Computed values

Calculations on gaseous Ir(CH3CH2O)F5 with PBE0-D3(BJ)//ωB97X-D3(BJ) (remark: the doublet is spin-contaminated, so the true gap may be twice this; strong spin-orbit coupling is left out) yield a ΔE(doublet − quartet) of 35.7 kJ mol⁻¹.